Simulation summary

[DFT-PBEsol] CaCuO2 in P4/mmm, Ge(Cu) defect, 1 out of 8 (remark: doubtful): substitution energy = -1.19 eV
[DFT-r2SCAN] Fe2Al3Si in Fd-3m, Pt(Fe) defect, 1 out of 8 (remark: doubtful: the cells may be in different spin or electronic states, so their differences needn't come from the stated change): substitution energy = -1.36 eV
[DFT-r2SCAN] ordered Ga0.625Al0.375As in P-4m2, Te(As) defect (next to 1 Al and 3 Ga), 1 out of 32 (remark: doubtful): substitution energy = 1.13 eV
[DFT-HSE06] CaZr2TeO8 in Cmmm, Ba(Ca) defect, 1 out of 4: substitution energy = 2.40 eV
[DFT-PBEsol] ScHfZr6 in Amm2, Nb(Hf) defect, 1 out of 4: substitution energy = 0.56 eV
[r2SCAN+SOC] AgInSn2 in P4/mmm, Cd(Ag) defect, 1 out of 9 (remark: doubtful: it includes the strain energy of another functional's geometry): substitution energy = -0.02 eV
[TM] Ir2NiCu2Al5 in Amm2, Si(Al) defect (next to 6 Al, 6 Cu and 2 Ni), 1 out of 20 (remark: doubtful: it includes the strain energy of another functional's geometry): substitution energy = 0.70 eV
[DFT (LDA)] Sn2BiTaO6 in R3, Al substituting for Sn (site 2 of 2), 1 in 8 (remark: doubtful: it includes the strain energy of another functional's geometry): substitution energy = -1.59 eV